crystal	case	method	remark	result
an antiparallel bilayer of HfS2 on H-MoTe2 in AbA BaC stacking	sites lettered from the bottom, anions in capitals, strained to a common lattice	rev-vdW-DF2 with spin-orbit coupling	not checked against measurements; rough, as the gap is nearly or fully closed	E_VBM(K) − E_vac (top side) -5.348 eV; VBM weight on layer 1 from the bottom 100 %; VBM weight on layer 2 from the bottom 0.00 %; E_CBM(M) − E_vac (top side) -5.426 eV; fraction of the CBM state localized on layer 1 from the bottom 2 %; fraction of the CBM state localized on layer 2 from the bottom 98 %
a bilayer of WSSe (S-W-Se from the bottom) in AbA CbC stacking	sites lettered from the bottom, anions in capitals	r²SCAN+rVV10	not checked against measurements	vacuum-aligned VBM at Γ (upper-side vacuum) -4.565 eV; VBM weight on layer 1 from the bottom 84 %; VBM weight on layer 2 from the bottom 16 %; conduction band edge at K with respect to the vacuum level above the slab -3.469 eV; fraction of the CBM state localized on layer 1 from the bottom 0.00 %; fraction of the CBM state localized on layer 2 from the bottom 100 %
bilayer of α-In2Se3-type Ga2S3 (fourfold side down) in AbBcA CbBaC stacking	site letters run upward through the stack, cations lowercase and anions uppercase	rev-vdW-DF2	not checked against measurements	Ev vs. top-surface vacuum level -6.958 eV; CB edge position vs. top vacuum level -6.647 eV
parallel-stacked bilayer InSe in the AbbA BccB configuration	under +1% biaxial strain, stacking listed bottom to top, anions in uppercase	r²SCAN+rVV10	not checked against measurements	E_VBM relative to the top-surface vacuum level, at k = Γ + 0.15(K − Γ) -5.884 eV; VBM weight on layer 1 from the bottom 51 %; VBM weight on layer 2 from the bottom 49 %; CBM energy at the Γ point referenced to the top-surface vacuum level -4.538 eV; fraction of the CBM state localized on layer 1 from the bottom 48 %; fraction of the CBM state localized on layer 2 from the bottom 52 %
ML CuInP2S6 (CuInP2S6 prototype)	biaxially strained by -4%, optimized starting from a polar structure, up-polarized	HSE06 on r²SCAN+rVV10 geometries	not checked against measurements	vacuum-aligned VBM at Γ (upper-side vacuum) -6.211 eV; CBM energy at the Γ point referenced to the top-surface vacuum level -3.179 eV
bilayer α-In2Se3 with oppositely polarized layers (tetrahedral sides inward) in AcBbA BcCaB registry	under +2% biaxial strain, stacking listed bottom to top, anions in uppercase	HSE06 on r²SCAN+rVV10 geometries	not checked against measurements; a layer's own planes slip at some shifts, so it may keep its form only by symmetry	vacuum-aligned VBM (top-side vacuum, at fractional distance 0.35 from Γ to M) -7.046 eV; VBM weight on layer 1 from the bottom 96 %; VBM weight on layer 2 from the bottom 4 %; CBM energy at the Γ point referenced to the top-surface vacuum level -5.851 eV; fraction of the CBM state localized on layer 1 from the bottom 47 %; fraction of the CBM state localized on layer 2 from the bottom 53 %
5-ML MoS2 with AbA/BcB/AbA/CaC/AbA interlayer registry	site letters run upward through the stack, cations lowercase and anions uppercase	DFT (LDA)	not checked against measurements	Ev vs. top-surface vacuum level -5.396 eV; CB edge position vs. top vacuum level -4.612 eV
a stack of MoS2, MoS2 and WS2 (bottom to top) in AbA BaB AcA stacking	sites lettered from the bottom, anions in capitals, strained to a common lattice	rev-vdW-DF2	not checked against measurements	Ev vs. top-surface vacuum level -5.576 eV; CB edge position vs. top vacuum level -4.524 eV
5-ML WSe2 with AbA/BcB/AbA/CaC/AbA interlayer registry	site letters run upward through the stack, cations lowercase and anions uppercase	HSE06 on r²SCAN+rVV10 geometries	not checked against measurements	vacuum-aligned VBM at Γ (upper-side vacuum) -5.231 eV; VBM weight on layer 1 from the bottom 9 %; VBM weight on layer 2 from the bottom 39 %; VBM weight on layer 3 from the bottom 36 %; VBM weight on layer 4 from the bottom 14 %; VBM weight on layer 5 from the bottom 2 %
antiparallel-stacked ZrSe2 bilayer in the AbC AcB configuration	under +4% biaxial strain, stacking listed bottom to top, anions in uppercase	rev-vdW-DF2	not checked against measurements	Ev vs. top-surface vacuum level -6.004 eV; CB edge position vs. top vacuum level -5.233 eV
α-In2Se3-structured bilayer Ga2Se3 with cation coordination 6-4-4-6 and site sequence AcBbA BcCaB from bottom to top	site letters run upward through the stack, cations lowercase and anions uppercase	DFT (LDA)	not checked against measurements	Ev vs. top-surface vacuum level -6.167 eV; CB edge position vs. top vacuum level -5.386 eV
0°-aligned BN/BN bilayer (bottom layer Ab, top layer Bc)	8 GPa out-of-plane compression, bottom-to-top site notation, anions capitalized	r²SCAN+rVV10	not checked against measurements	E_VBM(K) − E_vac (top side) -5.882 eV; VBM weight on layer 1 from the bottom 100 %; VBM weight on layer 2 from the bottom 0.00 %; E_CBM(M) − E_vac (top side) -0.922 eV; fraction of the CBM state localized on layer 1 from the bottom 31 %; fraction of the CBM state localized on layer 2 from the bottom 69 %
parallel bilayer of H-WTe2 on H-MoTe2 in AbA CaC stacking	registry given bottom first, anions in caps, strained to a shared lattice constant a	DFT (LDA)	not checked against measurements	Ev vs. top-surface vacuum level -4.965 eV; CB edge position vs. top vacuum level -3.910 eV
single-layer SnSe with the SnS-type structure	-1% equibiaxial strain, relaxation seeded with a polar structure	PBEsol with spin-orbit coupling	not checked against measurements; it has no polar well	E_VBM relative to the top-surface vacuum level, at k = Γ + 0.80(Y − Γ) -4.036 eV; conduction band minimum relative to the vacuum above (at 0.84 of the way from Γ to X) -3.489 eV
2D heterojunction of monolayer SnSe2 and polar α-In2Se3-structured monolayer In2S3	1×1 on 1×1 unit cells, mismatch taken up by the polar layer, its dipole directed away from SnSe2, which is on the side with sixfold coordination	r²SCAN+rVV10	not checked against measurements	vacuum-aligned VBM (top-side vacuum, at fractional distance 0.25 from Γ to M) -6.345 eV; VBM weight on layer 1 from the bottom 0.00 %; VBM weight on layer 2 from the bottom 100 %; CBM energy at the Γ point referenced to the top-surface vacuum level -5.621 eV; fraction of the CBM state localized on layer 1 from the bottom 96 %; fraction of the CBM state localized on layer 2 from the bottom 4 %
4-layer stack of WSi2N4 in AbBcBbA BcCaCcB AbBcBbA BcCaCcB stacking	site letters run upward through the stack, cations lowercase and anions uppercase	r²SCAN+rVV10	not checked against measurements	vacuum-aligned VBM at Γ (upper-side vacuum) -5.053 eV; VBM weight on layer 1 from the bottom 11 %; VBM weight on layer 2 from the bottom 10 %; VBM weight on layer 3 from the bottom 74 %; VBM weight on layer 4 from the bottom 5 %; conduction band edge at K with respect to the vacuum level above the slab -2.962 eV
4-layer stack of H-MoTe2 in AbA CaC AbA BaB stacking	site letters run upward through the stack, cations lowercase and anions uppercase	rev-vdW-DF2	not checked against measurements	Ev vs. top-surface vacuum level -5.009 eV; CB edge position vs. top vacuum level -4.181 eV
few-layer WS2 (N = 3) in the AbA CaC AbA configuration	site letters run upward through the stack, cations lowercase and anions uppercase	rev-vdW-DF2 with spin-orbit coupling	not checked against measurements	vacuum-aligned VBM at Γ (upper-side vacuum) -5.457 eV; VBM weight on layer 1 from the bottom 22 %; VBM weight on layer 2 from the bottom 56 %; VBM weight on layer 3 from the bottom 22 %; CBM at 0.53 of Γ→K vs. vacuum (top surface) -4.375 eV; fraction of the CBM state localized on layer 1 from the bottom 22 %
an antiparallel bilayer of boron phosphide on WS2 in AbA Ba stacking	sites lettered from the bottom, anions in capitals, strained to a common lattice	r²SCAN+rVV10	not checked against measurements	E_VBM(K) − E_vac (top side) -5.314 eV; VBM weight on layer 1 from the bottom 1 %; VBM weight on layer 2 from the bottom 99 %; conduction band edge at K with respect to the vacuum level above the slab -4.197 eV; fraction of the CBM state localized on layer 1 from the bottom 5 %; fraction of the CBM state localized on layer 2 from the bottom 95 %
stack of α-In2Se3-type In2S3 (fourfold side up), α-In2Se3-type In2S3 (fourfold side up) and α-In2Se3-type In2S3 (fourfold side down) (bottom to top) in AcBbA BaCcB CaAbC stacking	site letters run upward through the stack, cations lowercase and anions uppercase	HSE06 on r²SCAN+rVV10 geometries	not checked against measurements; rough, as the gap is nearly or fully closed	vacuum-aligned VBM (top-side vacuum, at fractional distance 0.25 from Γ to M) -5.978 eV; VBM weight on layer 1 from the bottom 100 %; VBM weight on layer 2 from the bottom 0.00 %; VBM weight on layer 3 from the bottom 0.00 %; CBM energy at the Γ point referenced to the top-surface vacuum level -5.870 eV; fraction of the CBM state localized on layer 1 from the bottom 2 %
vertical stack of monolayer SnSe2 (top) and polar monolayer CuInP2Se6 (bottom)	√3×√3 on 1×1, 30° twist, polar layer lattice-matched by strain, its polarization P directed toward SnSe2, contact at its Cu-side surface	HSE06 on r²SCAN+rVV10 geometries	not checked against measurements	valence band maximum relative to the vacuum above (at K in the supercell's folded zone) -6.286 eV; VBM weight on layer 1 from the bottom 98 %; VBM weight on layer 2 from the bottom 2 %; conduction band minimum relative to the vacuum above (at M in the supercell's folded zone) -5.031 eV; fraction of the CBM state localized on layer 1 from the bottom 4 %; fraction of the CBM state localized on layer 2 from the bottom 96 %
InSe monolayer on a polar single-layer α-In2Se3 substrate	1×1 on 1×1 unit cells, mismatch taken up by the polar layer, its dipole directed away from InSe, which is on the side with sixfold coordination	r²SCAN+rVV10	not checked against measurements	E_VBM relative to the top-surface vacuum level, at k = Γ + 0.26(K − Γ) -6.113 eV; VBM weight on layer 1 from the bottom 18 %; VBM weight on layer 2 from the bottom 82 %; CBM energy at the Γ point referenced to the top-surface vacuum level -5.316 eV; fraction of the CBM state localized on layer 1 from the bottom 90 %; fraction of the CBM state localized on layer 2 from the bottom 10 %
4L MoSe2 in the AbA/CaC/AbA/BcB stacking sequence	site letters run upward through the stack, cations lowercase and anions uppercase	r²SCAN+rVV10	not checked against measurements	vacuum-aligned VBM at Γ (upper-side vacuum) -5.303 eV; VBM weight on layer 1 from the bottom 6 %; VBM weight on layer 2 from the bottom 30 %; VBM weight on layer 3 from the bottom 47 %; VBM weight on layer 4 from the bottom 17 %; CBM at 0.56 of Γ→K vs. vacuum (top surface) -4.174 eV
bilayer of H-MoSTe (S-Mo-Te from the bottom) on WSe2 in AbA BcB stacking	registry given bottom first, anions in caps, strained to a shared lattice constant a	rev-vdW-DF2	not checked against measurements	Ev vs. top-surface vacuum level -3.882 eV; CB edge position vs. top vacuum level -3.525 eV